Formula	Symmetry	System	Functional	Remark	Result
ordered Hf0.5Zr0.5O2	Pc	La on the Zr site, spin state with total moment 1 μB for defect charge 0 and 0 μB for defect charge -1	DFT (r2SCAN)	the same atoms are lower as another defect	mass-weighted displacement ΔQ between charge states 0 and -1 2.53 amu^½ Å; maximum atomic displacement between charge states 0 and -1 0.20 Å
HfO2	Pca2_1	O self-interstitial, spin state with total moment 1 μB for defect charge +1 and 0 μB for defect charge 0	HISS	one charge is never the lowest (negative U)	mass-weighted displacement ΔQ between charge states +1 and 0 3.20 amu^½ Å; maximum atomic displacement between charge states +1 and 0 0.20 Å
wurtzite AlN	P63mc	Ti on Al's site next to interstitial H, net spin 1 μB at charge +1 and 0 μB at charge 0, in a metastable form at charge 0	DD-r2SCAN	one charge is never the lowest (negative U); a lower electronic state was found	mass-weighted displacement ΔQ between charge states +1 and 0 1.96 amu^½ Å; maximum atomic displacement between charge states +1 and 0 0.21 Å
4H-SiC	P63mc	As on Si's site next to interstitial H, on the quasi-cubic site of Si, net spin 0 μB at charge +2 and 1 μB at charge +1, in a metastable form at charge +2	HISS	one charge is never the lowest (negative U); the pair isn't bound at some charges	mass-weighted displacement ΔQ between charge states +2 and +1 2.74 amu^½ Å; maximum atomic displacement between charge states +2 and +1 1.89 Å
B1 MgO	-	missing Mg atom, spin state with total moment 2 μB for defect charge 0 and 1 μB for defect charge -1	HISS	-	mass-weighted displacement ΔQ between charge states 0 and -1 1.70 amu^½ Å; maximum atomic displacement between charge states 0 and -1 0.16 Å
rutile SnO2	P42/mnm	Cd on Sn's site, net spin 1 μB at charge -1 and 0 μB at charge -2	hybrid DFT (HSE06)	-	mass-weighted displacement ΔQ between charge states -1 and -2 1.34 amu^½ Å; maximum atomic displacement between charge states -1 and -2 0.09 Å
wurtzite ZnO	P63mc	Mo on Zn's site, net spin 0 μB at charge +4 and 1 μB at charge +3	hybrid DFT (HSE06)	an unsure charge correction	mass-weighted displacement ΔQ between charge states +4 and +3 3.44 amu^½ Å; maximum atomic displacement between charge states +4 and +3 0.16 Å
zinc-blende InP	-	Mn on the In site, spin state with total moment 4 μB for defect charge 0 and 5 μB for defect charge -1	HISS	-	mass-weighted displacement ΔQ between charge states 0 and -1 1.25 amu^½ Å; maximum atomic displacement between charge states 0 and -1 0.05 Å
antiferrodistortive SrTiO3	-	Ru on the Ti site, spin state with total moment 1 μB for defect charge -1 and 0 μB for defect charge -2	DD-r2SCAN	depends on the cell's size; may include a distortion of the host itself	mass-weighted displacement ΔQ between charge states -1 and -2 1.36 amu^½ Å; maximum atomic displacement between charge states -1 and -2 0.06 Å
cubic CdTe	-	Ru on the Cd site, net spin moment: 3 μB for charge +1, 4 μB for charge 0, metastable defect configuration for charge +1	HISS	a lower electronic state was found; one charge would lose its carrier to a band	mass-weighted displacement ΔQ between charge states +1 and 0 4.57 amu^½ Å; maximum atomic displacement between charge states +1 and 0 0.15 Å
monoclinic ZrO2	P2_1/c	interstitial N atom, spin state with total moment 0 μB for defect charge +3 and 1 μB for defect charge +2	DFT (r2SCAN)	-	mass-weighted displacement ΔQ between charge states +3 and +2 1.92 amu^½ Å; maximum atomic displacement between charge states +3 and +2 0.15 Å
cubic diamond (C)	-	N substitutional adjacent to an interstitial H atom, spin state with total moment 1 μB for defect charge +1 and 0 μB for defect charge 0	hybrid DFT (HSE06)	-	mass-weighted displacement ΔQ between charge states +1 and 0 0.61 amu^½ Å; maximum atomic displacement between charge states +1 and 0 0.13 Å
alpha-quartz SiO2	P3_221	Ge on the Si site adjacent to a missing O atom, spin state with total moment 1 μB for defect charge -1 and 0 μB for defect charge -2	hybrid DFT (HSE06)	the same atoms are lower as another defect	mass-weighted displacement ΔQ between charge states -1 and -2 4.15 amu^½ Å; maximum atomic displacement between charge states -1 and -2 0.41 Å
diamond cubic Si	Fd-3m	As substitutional adjacent to a Si self-interstitial, spin state with total moment 0 μB for defect charge +3 and 1 μB for defect charge +2	DFT (r2SCAN)	one charge is never the lowest (negative U); the pair isn't bound at some charges; one charge would lose its carrier to a band	mass-weighted displacement ΔQ between charge states +3 and +2 2.70 amu^½ Å; maximum atomic displacement between charge states +3 and +2 0.46 Å
bixbyite In2O3	Ia-3	Cd on In's site, on the In site with 6 O neighbours at a mean 2.19 Å, net spin 2 μB at charge +1 and 1 μB at charge 0	HISS	the same atoms are lower as another defect	mass-weighted displacement ΔQ between charge states +1 and 0 4.25 amu^½ Å; maximum atomic displacement between charge states +1 and 0 0.23 Å
substitutional nitrogen (N_O) near the interface in an amorphous HfO2-on-InGa3Zn2O8 stack, both layers amorphous	-	z = 6.4 Å into a-InGa3Zn2O8 (z = 0 at interface 1), bonding neighbors: 2 Ga, 1 In	hybrid DFT (HSE06)	one site in one model; this method missed its lab check; includes rebonding	mass-weighted displacement ΔQ between charge states +1 and 0 9.7 amu^½ Å
InGaZnO4	P2/m	Mg on the Zn site adjacent to an interstitial F atom, ordered cation arrangement, net magnetization 1 μB (q = 0), 0 μB (q = -1)	HISS	the same atoms are lower as another defect	mass-weighted displacement ΔQ between charge states 0 and -1 5.33 amu^½ Å; maximum atomic displacement between charge states 0 and -1 0.53 Å
sapphire (Al2O3)	-	Hg on the Al site, spin state with total moment 2 μB for defect charge +1 and 1 μB for defect charge 0	DD-r2SCAN	-	mass-weighted displacement ΔQ between charge states +1 and 0 2.09 amu^½ Å; maximum atomic displacement between charge states +1 and 0 0.13 Å
interstitially incorporated O close to where the SiO2 film meets the Si(001) substrate in model 2	-	5.7 Å into amorphous SiO2 from interface 2, bonded to 1 O + 1 Si at charge 0 and to 2 Si at charge -2	hybrid DFT (HSE06)	one site in one model; this method missed its lab check; includes rebonding	mass-weighted displacement ΔQ between charge states 0 and -2 15.0 amu^½ Å
interstitial O near the interfaces of the Si(110)/SiO2/HfO2 stack	-	0.4 Å deep in the Si from interface 1, upper Si(110) surface facing SiO2, bonds to 2 Si at charge 0 vs. 2 Si at charge -2	hybrid DFT (HSE06)	one site in one model; one charge is only metastable; its depth differs with its charge; this method missed its lab check; includes rebonding	mass-weighted displacement ΔQ between charge states 0 and -2 20.6 amu^½ Å
sinoite (Si2N2O)	-	Sb on the Si site, spin state with total moment 0 μB for defect charge +1 and 1 μB for defect charge 0	DD-r2SCAN	-	mass-weighted displacement ΔQ between charge states +1 and 0 4.25 amu^½ Å; maximum atomic displacement between charge states +1 and 0 0.55 Å
β-Ga2O3	-	Mo on the Ga site, Ga sublattice position coordinated by 6 O atoms, mean separation 2.00 Å, total spin magnetization 2 μB (charge state +1), 3 μB (charge state 0)	DFT (r2SCAN)	-	mass-weighted displacement ΔQ between charge states +1 and 0 1.45 amu^½ Å; maximum atomic displacement between charge states +1 and 0 0.11 Å
substitutional indium (In_Si) near the interface in an amorphous SiO2-on-InGaZnO4 stack, both layers amorphous	-	interface 2, depth 5.8 Å into a-SiO2, 4 oxygen neighbors	hybrid DFT (HSE06)	one site in one model; a metastable level; involves a charge at which the stack's own anions bond to each other; not converged with the cell's size; this method missed its lab check; includes rebonding	mass-weighted displacement ΔQ between charge states +1 and 0 21.2 amu^½ Å
O interstitial near the amorphous HfO2/monolayer MoS2 interface	-	at a depth of 5.5 Å in amorphous HfO2 from interface 1, bonded to 1 Hf + 1 O for q = +1 and to 3 Hf for q = -2	HSE06+D3(BJ)	one site in one model; a metastable level; includes a wider rearrangement of the stack; the defect moves or rebonds away from this site; its depth differs with its charge; this method missed its lab check	mass-weighted displacement ΔQ between charge states -1 and -2 5.5 amu^½ Å
rutile (TiO2)	-	Hg on the Ti site, spin state with total moment 0 μB for defect charge +2 and 1 μB for defect charge +1	hybrid DFT (HSE06)	one charge is never the lowest (negative U); depends on the cell's size	mass-weighted displacement ΔQ between charge states +2 and +1 2.02 amu^½ Å; maximum atomic displacement between charge states +2 and +1 0.13 Å
H interstitial near the Al2O3/In0.5Ga0.5As(110) interface	-	0.1 Å into the amorphous Al2O3 from interface 2, the lower (110) face of In0.5Ga0.5As against Al2O3, bonded to 1 As at charge +1, bonded to 1 As at charge -1	hybrid DFT (HSE06)	one site in one model; not converged with the cell's size; this method missed its lab check; includes rebonding	mass-weighted displacement ΔQ between charge states +1 and -1 21.4 amu^½ Å
an O vacancy near the interface of Al2O3 on As-terminated GaAs(001)	-	1.8 Å into the amorphous Al2O3 from interface 1, the upper As-terminated (001) face of GaAs against Al2O3, at a site bonded to 3 Al	hybrid DFT (HSE06)	one site in one model; one charge is only metastable; the glass itself may hold the carrier; this method missed its lab check; includes rebonding	mass-weighted displacement ΔQ between charge states 0 and -2 13.8 amu^½ Å
α-GaN	-	Fe on the Ga site adjacent to a missing N atom, net spin moment: 5 μB for charge +3, 4 μB for charge +2, metastable defect configuration for charge +2	DD-r2SCAN	-	mass-weighted displacement ΔQ between charge states +3 and +2 4.86 amu^½ Å; maximum atomic displacement between charge states +3 and +2 0.56 Å
O interstitial at the SiO2/Si0.5Ge0.5(001) interface (Si0.5Ge0.5 strained to Si)	-	3.7 Å into amorphous SiO2 from interface 2, bonded to 1 O + 1 Si at charge 0 and to 2 Si at charge -2	hybrid DFT (HSE06)	one site in one model; one charge is only metastable; not converged with the cell's size; its depth differs with its charge; this method missed its lab check; includes rebonding	mass-weighted displacement ΔQ between charge states -1 and -2 12.3 amu^½ Å
cubic Y2O3	-	Hf on the Y site, Y site, CN = 6 (O), d_avg = 2.28 Å, M = 1 μB (q = 0), 0 μB (q = -1), metastable at q = 0	hybrid DFT (HSE06)	-	mass-weighted displacement ΔQ between charge states 0 and -1 4.64 amu^½ Å; maximum atomic displacement between charge states 0 and -1 0.35 Å
zinc-blende ZnS	-	missing Zn atom, spin state with total moment 1 μB for defect charge -1 and 0 μB for defect charge -2	hybrid DFT (HSE06)	one charge is never the lowest (negative U)	mass-weighted displacement ΔQ between charge states -1 and -2 2.90 amu^½ Å; maximum atomic displacement between charge states -1 and -2 0.19 Å
substitutional zinc (Zn_Hf) near the interface in an amorphous HfO2-on-In3GaZn2O8 stack, both layers amorphous	-	interface 1, depth 2.0 Å into a-HfO2, 8 oxygen neighbors	hybrid DFT (HSE06)	one site in one model; a metastable level; includes a wider rearrangement of the stack; involves a charge at which the stack's own anions bond to each other; not converged with the cell's size; this method missed its lab check; includes rebonding	mass-weighted displacement ΔQ between charge states 0 and -1 33.6 amu^½ Å